| crystal | symmetry | system | lab value | theory | remark | theoretical bandgap energy [eV] |
|---|---|---|---|---|---|---|
| ZnPtS2 | P42/mmc, #131 | - | - | DFT-HSE06 | - | 1.8 |
| paraguanajuatite (Bi2Se3) | - | - | band gap = 0.27 eV (tetradymite, 298 K) | DFT-HSE06 | - | 0.9 |
| tetragonal SiS2 | I-42d, #122 | - | - | DFT-HSE06 | - | 4.3 |
| TiVO2(OH)4 | C2 | - | - | r²SCAN+rVV10 | - | 1.3 |
| (NH4)2PdCl6 | Fm-3m, #225 | - | - | HSE06+D3 | - | 2.2 |
| LaTiTaO6 | P312 | - | - | DD-r²SCANH with spin-orbit coupling | - | 5.9 |
| CaGa2P2 | P63/mmc | - | - | DFT-HSE06 | - | 0.7 |
| HgCdSiTe4 | Pc, #7 | - | - | r²SCAN+rVV10 | - | 1.0 |
| Pd3W4S14 | P312, #149 | - | - | optB86b-vdW | - | 0.4 |
| GeAs2Te4 | I4/mmm, #139 | - | - | DFT-r2SCAN | - | 0.0 |
| HgCdGeTe4 | I-4, #82 | - | - | DFT-HSE06 | - | 0.9 |
| Rb4BaBi2 | R3m | - | - | DFT-HSE06 | - | 0.7 |
| PbHgSe2 | P3m1, #156 | - | - | DFT-HSE06 | - | 1.1 |
| Cu2MoTe4 | I-42m, #121 | - | - | DFT-r2SCAN | - | 0.6 |
| triclinic RbNbO3 | - | - | - | DFT-HSE06 | - | 5.1 |
| LiCeNSe | P4/nmm, #129 | - | - | r²SCAN+D4 | - | 1.3 |
| UMoO6 | R3, #146 | - | - | r²SCAN+rVV10 | - | 1.8 |
| Al3BC | P63/mmc, #194 | - | - | DFT-r2SCAN | - | 0.0 |
| sulvanite Cu3NbS4 | P-43m | - | - | DFT-HSE06 | - | 2.6 |
| TaWTe4 | Pmn21 | - | - | rev-vdW-DF2 | - | 0.0 |
| rhombohedral AlF3 | - | - | band gap = 11.0 eV (approximate value) | DFT-r2SCAN | - | 9.1 |
| beta-SnF2 | P212121, #19 | start: r²SCAN | - | GW (G0W0@r²SCAN) | - | 5.6 |
| ThHf(CN2)N2 | P3m1, #156 | - | - | DFT-r2SCAN | - | 2.5 |
| RbBiF4 | R-3m | - | - | DFT-HSE06 | - | 6.1 |
| ordered Ba0.5Ca0.5O | R-3m, #166 | - | - | r²SCANh | - | 3.7 |
| epsilon-VO(PO4) | Cc, #9 | - | - | GW (G0W0@r²SCAN) | - | 3.7 |
| Tl5Se2Cl | I4/mcm | - | - | r²SCAN+rVV10 | - | 0.2 |
| DyPd2Pb | Fm-3m, #225 | - | - | DFT-r2SCAN | 4f levels left out | 0.0 |
| Ra2SrHf3O9 | Fmmm | start: HSE06 | - | GW (G0W0@HSE06) | - | 6.2 |
| BiGaTe | R-3m, #166 | - | - | r²SCAN+D4 | - | 0.0 |
| LiLaO(OH)2 | P21, #4 | - | - | DFT-HSE06 | - | 5.5 |
| CaF2-type PtAl2 | - | - | band gap = 0 eV (a metal, no gap) | DFT-r2SCAN | - | 0.0 |